{"compound": "HCl adsorbed on Al-terminated Ni2Al3(10-11)", "method": "rev-vdW-DF2", "remark": "this method missed its lab check on binding energies; some starts fell apart, so it may be short-lived", "adsorption free energy in the harmonic approximation at 200 °C and 10 Pa [eV]": 0.66, "adsorption free energy in the harmonic approximation at 300 °C and 10 Pa [eV]": 0.85, "adsorption free energy in the harmonic approximation at 400 °C and 10 Pa [eV]": 1.04}
{"compound": "CH3C(CH2)OH adsorbate on the Al/Ru-terminated RuAl(110) facet", "method": "r2SCAN+rVV10//rev-vdW-DF2", "remark": "the same calculation in rev-vdW-DF2 missed its lab check on binding energies; the slab's lower magnetic state isn't used", "adsorption free energy in the harmonic approximation at 200 °C and 10 Pa [eV]": -0.25, "adsorption free energy in the harmonic approximation at 300 °C and 10 Pa [eV]": 0.04, "adsorption free energy in the harmonic approximation at 400 °C and 10 Pa [eV]": 0.32}
{"compound": "H2 adsorbed on Al-terminated D023-ZrAl3(110)", "method": "r2SCAN+rVV10//rev-vdW-DF2", "remark": "the same calculation in rev-vdW-DF2 missed its lab check on binding energies", "adsorption free energy in the harmonic approximation at 200 °C and 10 Pa [eV]": 0.63, "adsorption free energy in the harmonic approximation at 300 °C and 10 Pa [eV]": 0.76, "adsorption free energy in the harmonic approximation at 400 °C and 10 Pa [eV]": 0.89}